First-principles data

Task: estimate the rev-vdW-DF2 result for the CHCCHCCH* + O* → CHCCHCC* + OH* step on the (0001) surface of Ru (remark: not checked against measurements).
Answer: reaction energy with each species adsorbed separately 0.80 eV